{"formula": "Cr2O8RbTl3", "sg": "P2_1/m", "xc": "r2SCAN+rVV10", "formation energy from the elements [eV per atom]": -1.7}
{"formula": "CuRb2S4Ta", "sg": "Fddd", "xc": "HSE", "computed E_g [eV]": 2.9}